Q: What does r2SCAN+rVV10 give for a free-standing (110) film of 8 cation layers cut from polar orthorhombic (Pca21) ZrO2 (polar axis c, with 3 HCl taken up on each face per 37 Å² cell) (remark: not checked against measurements)?
A: The mean bond length in cation layer 1 (counted from the surface, mean of both faces) is 2.229 Å, the mean bond length in cation layer 2 (counted from the surface, mean of both faces) is 2.150 Å, the mean bond length in cation layer 3 (counted from the surface, mean of both faces) is 2.144 Å and the mean bond length in cation layer 4 (counted from the surface, mean of both faces) is 2.142 Å.

Q: What does r2SCAN+rVV10 give for a free-standing (010) slab of polar orthorhombic (Pca21) Hf0.5Zr0.5O2 with 4 cation layers (polar axis c, Hf and Zr in alternate planes, in-plane lattice relaxed, with areas as cut, bare) (remark: not checked against measurements)?
A: The mean bond length in cation layer 1 (counted from the surface, mean of both faces) is 2.079 Å and the mean bond length in cation layer 2 (counted from the surface, mean of both faces) is 2.143 Å.

Q: What does r2SCAN+rVV10 give for a free-standing (110) film of 6 cation layers cut from tetragonal (P42/nmc) HfO2 (indexed on a 3.6 × 3.6 × 5.2 Å cell, with 2 HF taken up on each face per 26 Å² cell) (remark: not checked against measurements; it may have no barrier to the lower form; only metastable)?
A: The mean bond length in cation layer 1 (counted from the surface, mean of both faces) is 2.165 Å, the mean bond length in cation layer 2 (counted from the surface, mean of both faces) is 2.123 Å and the mean bond length in cation layer 3 (counted from the surface, mean of both faces) is 2.146 Å.